crystal  space group  theory  result
Ag5Hg2Cl9  I4/mmm  r2SCAN meta-GGA  volume per atom 24 Å³ per atom
CsNa2As  Fm-3m  HSE06 hybrid DFT  theoretical lowest direct bandgap 1.22 eV